DFT results

RuMnScSi2 in #119
functional: r2SCAN
Sc local moment: -0.11 μB
Mn local moment: 2.94 μB
Ru local moment: 0.09 μB
Si local moment: -0.05 μB

AuIrY2 in #123
functional: r2SCAN
heat of formation: -0.9 eV/atom

TaVB4 in Immm
functional: r2SCAN
mean net atomic charge of Ta from Bader analysis: 1.60 e
mean net atomic charge of V from Bader analysis: 1.27 e
mean net atomic charge of B from Bader analysis: -0.72 e

SnAgMg4 in #15
functional: r2SCAN
unscreened Drude plasma energy: 4.58 eV
smallest principal Drude plasma energy ħω_p: 3.81 eV
lowest plasmon energy ħω_pl: 11.30 eV
plasmonic quality factor −ε_1/ε_2 at 633 nm: 0.83
solar-weighted absorptance of an optically thick sample: 25 %
VLT (10 nm film): 16 %

Rh6NiV in #139
functional: r2SCAN
occupation n_3d per V atom: 3.8
barycentre of the filled part of the V 3d band referenced to the Fermi energy: -2.58 eV
occupation n_3d per Ni atom: 8.7
barycentre of the filled part of the Ni 3d band referenced to the Fermi energy: -2.13 eV
occupation n_4d per Rh atom: 8.2
barycentre of the filled part of the Rh 4d band referenced to the Fermi energy: -3.13 eV

AuMg2Sc in #99
functional: r2SCAN
reflectivity (450 nm): 56 %
reflectivity (550 nm): 58 %
reflectivity (633 nm): 66 %
reflectivity (650 nm): 67 %

Rh4La2CaSb3 in #115
functional: r2SCAN
maximum ρλ over the transport axes: 37.4 ×10⁻¹⁶ Ω m²
spin polarisation of the current: 17 %

Zn13Fe in #12
functional: r2SCAN
occupation n_3d per Fe atom: 7.2
barycentre of the filled part of the Fe 3d band referenced to the Fermi energy: -2.13 eV
occupation n_3d per Zn atom: 10
barycentre of the filled part of the Zn 3d band referenced to the Fermi energy: -7.94 eV

C13H17BrCl2N2OPtS in #2
functional: r2SCAN+rVV10
mean atomic volume: 11 Å3/atom

PdLi3 in #225
functional: r2SCAN
L*: 85
CIELAB a*: 1
b* (CIELAB color): 8
CIELAB chroma C*: 8

Zn4HfY3 in #123
functional: r2SCAN
shortest Hf–Zn distance: 2.86 angstrom
shortest Y–Zn distance: 3.06 angstrom

Tl3SnV2F9 in P-3m1
functional: r2SCAN+U
heat of formation: -2.4 eV/atom

AuPt2Mn in #139
functional: r2SCAN
ω_p: 4.51 eV
r.m.s. Fermi speed: 4.94 ×10⁵ m/s
ρ_0 × λ: 13.0 ×10⁻¹⁶ Ω m²
plasma frequency along the direction where it is lowest: 3.80 eV
largest principal plasma frequency: 4.83 eV
ρ_0λ along the best axis: 11.8 ×10⁻¹⁶ Ω m²

Ir5La2Ge4 in #69
functional: r2SCAN
interband contribution to ε_2 at 3 eV: 11
interband contribution to ε_2 at 5 eV: 7.8

LaPd2Bi2 in P21/m
functional: r2SCAN+rVV10
mean atomic volume: 24 Å3/atom

Rh3Sr2Si in #166
functional: r2SCAN
shortest Rh–Si distance: 2.58 angstrom
shortest Sr–Rh distance: 2.95 angstrom

Al4Mo2Er in #139
functional: r2SCAN
elastic constant C11: 256 GPa
elastic constant C12: 105 GPa
elastic constant C13: 60.1 GPa
elastic constant C33: 328 GPa
elastic constant C44: 79.9 GPa
elastic constant C66: 116 GPa

BiBa2As2 in #65
functional: r2SCAN+rVV10
absorption cross section per particle volume (C_abs/V) for a small sphere immersed in water, 400 to 700 nm: 11 μm²/μm³
absorption cross section per particle volume (C_abs/V) for a small sphere immersed in water, 700 to 1350 nm: 8.3 μm²/μm³

Pd2OCl2 in #141
functional: r2SCAN
electron effective mass m*: 1.70 m0

AlCu6Ge in #25
functional: r2SCAN
reflectivity (450 nm): 59 %
reflectivity (550 nm): 43 %
reflectivity (633 nm): 66 %
reflectivity (650 nm): 71 %

YB in #63
functional: r2SCAN+rVV10
unscreened Drude plasma energy: 4.55 eV
smallest principal Drude plasma energy ħω_p: 3.59 eV
lowest plasmon energy ħω_pl: 14.85 eV
plasmonic quality factor −ε_1/ε_2 at 633 nm: 0.19
solar-weighted absorptance of an optically thick sample: 47 %
VLT (10 nm film): 42 %

Sn3InY4 in #25
functional: r2SCAN
maximum ρλ over the transport axes: 55.7 ×10⁻¹⁶ Ω m²

Ba3Pt2Bi4 in C2/m
functional: r2SCAN+rVV10
elastic constant C44: 8.6 GPa
elastic constant C55: 24.2 GPa
elastic constant C66: 22.6 GPa
elastic constant C15: -4.0 GPa
elastic constant C25: -18.1 GPa
elastic constant C35: -16.1 GPa

Cu2IrMg3 in #164
functional: r2SCAN
remark: metallic, and in good metals electrons carry most of the heat
B/G ratio: 2.21
P-wave velocity V_P: 4.68 km s⁻¹
shear wave velocity: 2.49 km s⁻¹
average sound speed v_avg: 2.78 km s⁻¹
θ_Debye: 336 K
minimum lattice thermal conductivity: 0.88 W m⁻¹ K⁻¹

Fe5Si3O12 in #9
functional: HSE06
computed minimum vertical gap between the valence and conduction bands: 2.27 eV

OsMg2Li3O6 in #12
functional: r2SCAN shifted to the HSE06 gap
refractive index at 589 nm approximately along c*: 2.01
RI at 589 nm (vibration direction 3° from a): 2.10
b-axis refractive index at 589 nm: 2.14

RbICl6 in #15
functional: r2SCAN+rVV10 shifted to the HSE06 gap
refractive index in the long-wavelength limit: 2.26
electronic part of the relative permittivity (ε_el): 5.13
refractive index n (λ = 589 nm): 2.50
Δn (long-wavelength limit): 0.044
birefringence at 589 nm: 0.071
V-number: 5.7

Ag3(PF6)F2 in C222
functional: r2SCAN+rVV10
hole effective mass along the a axis: 5.3 m0
m_h* (∥ c): 10 m0
m*_h,b: 31 m0

Sn4Sb3Se in #65
functional: r2SCAN+rVV10
heat of formation: -0.1 eV/atom

FeMg3O4 in #69
functional: r2SCAN+U
m_h* (∥ c): 4.2 m0
m*_h,b: 7.0 m0
hole effective mass along the a axis: 16 m0

ordered SnAs0.5P0.5 in #38
functional: r2SCAN
Sn-5s N(E_F) per eV per Sn atom: 0.12
Sn-5p N(E_F) per eV per Sn atom: 0.18
As-4s N(E_F) per eV per As atom: 0.030
As-4p N(E_F) per eV per As atom: 0.17
P-3p N(E_F) per eV per P atom: 0.21

C10H8MnO6 in C2/c
functional: r2SCAN+rVV10
occupation n_2p per O atom: 4.5
centroid of the occupied O 2p PDOS (E_VBM = 0): -4.84 eV